Simulation summary

reaction Ti(N(CH3)2)2(NH3)* → Ti(N(CH3)2)2(NH2)* + H* on N/Ti-terminated TiN(100); RPBE//rev-vdW-DF2 (remark: this method puts whole depositions too far uphill); reaction energy with each species adsorbed separately: -0.21 eV
the reaction SiH2I* → SiH2* + I* on Si-terminated Mo3Si(110); RPBE//rev-vdW-DF2 (remark: not checked against measurements); reaction energy with each species adsorbed separately: -0.38 eV